First-principles data

## complex of one oxygen vacancy and 2 hydrogen atoms near the a-HfO2/a-SiO2 interface, 1.5 Å into the amorphous SiO2 from interface 1
TASK results
remark: one site in one model; the passivant doesn't stay bonded at the defect; includes a wider rearrangement of the stack; an unsure charge correction; its depth differs with its charge; the same calculation in HSE06 missed its lab check
(+4/+2) charge transition level above the a-HfO2 VBM: 1.68 eV

## near-interfacial V_O defect with one F atom added, a-HfO2 on a-Al2O3, 1.9 Å into the amorphous HfO2 from interface 1
r2SCAN results
remark: one site in one model; a metastable level in HSE06; the glass itself may hold the carrier; the same calculation in HSE06 missed its lab check
(0/-1) charge transition level above the a-HfO2 VBM: 3.64 eV